HSE06 gives CN [Pnnm] (+1% uniaxial strain along [010]) a theoretical E$_{gap}$ of 5.34 eV.
PBEsol gives IrCo2Si3 [P4/mmm] a lowest zone-centre optic mode frequency (negative when imaginary) of 60.02 cm^-1.